First-principles data

Formula, Symmetry, Case, Method, Calculated energy band gap [eV]
trigonal Ag3RbTe2, P-3m1, "+1.6% biaxial strain in the (0001) plane, other dimensions held", RS-DDH, 3.0
orthorhombic GaLi2, Cmcm, +2% uniaxial strain along [010], r²SCAN+SOC, 0.0
Zr2SnS6, C2/m, -, DFT-HSE06, 1.5
YScIn2N4, C2/m, -2.4% biaxial strain in the (001) plane, DFT-HSE06, 3.1
monoclinic Al2In2N3P, Cm, -, HSE03, 0.4
tetragonal ZnNiLa, P4/nmm, on the lattice of LaNiAl, DFT (LDA), 0.0
orthorhombic MgB2C2, Pnnm, +5.4% shear strain between [010] and [001], DFT-HSE06, 2.2
monoclinic aluminum orthoarsenate, P2_1, on the lattice of AlPO4, DFT-HSE06, 6.4